Computed values

- Lu3NbN4 (#65): PBEsol+DMFT maximum dynamically screened moment of a d shell in the paramagnetic state 0.127 μB, largest instantaneous d-shell moment m_inst 1.594 μB, mass enhancement factor 1.095
- NbRuGe (#187): PBEsol+DMFT maximum dynamically screened moment of a d shell in the paramagnetic state 0.049 μB, largest instantaneous d-shell moment m_inst 1.732 μB, mass enhancement factor 1.121
- PtNi (#166), (11-20)-plane biaxial strain: +1%, cell clamped out of plane: PBEsol+DMFT maximum dynamically screened moment of a d shell in the paramagnetic state 0.562 μB, largest instantaneous d-shell moment m_inst 1.059 μB, mass enhancement factor 2.475
- Ni2Zn2Ge (P-3m1): PBEsol+DMFT maximum dynamically screened moment of a d shell in the paramagnetic state 0.049 μB, largest instantaneous d-shell moment m_inst 0.932 μB, mass enhancement factor 1.157
- CaCoGeSi2 (#107): PBEsol+DMFT maximum dynamically screened moment of a d shell in the paramagnetic state 0.076 μB, largest instantaneous d-shell moment m_inst 1.298 μB, mass enhancement factor 1.104
- CrFe2Pd2 (Fmmm): PBEsol+DMFT maximum dynamically screened moment of a d shell in the paramagnetic state 1.633 μB, largest instantaneous d-shell moment m_inst 2.316 μB, mass enhancement factor 3.010
- MnFe2Al3 (Cmmm), on the lattice of MnFe2Ga3: PBEsol+DMFT maximum dynamically screened moment of a d shell in the paramagnetic state 2.709 μB, largest instantaneous d-shell moment m_inst 3.052 μB
- B2 FeAl: PBEsol+DMFT maximum dynamically screened moment of a d shell in the paramagnetic state 0.592 μB, largest instantaneous d-shell moment m_inst 1.730 μB, mass enhancement factor 1.721